Crystal	Case	Method	Remark	Ground-state partial charge on Ta from Bader analysis [e]	Q_Bader of Ta (final state, incl. core-hole charge) [e]
pristine Ta(110)	surface Ta atom (bonded to 10 Ta, and to 2 Cl and Ta of the adsorbate; level with the adsorbate-free surface's top heavy atom) beside reacted TaCl5 (split into Cl3Ta (on Ta) and 2 × Cl (on Ta)), coverage 0.81 per nm²	r²SCAN on r²SCAN+rVV10 geometries	other products may be lower	0.21	-0.50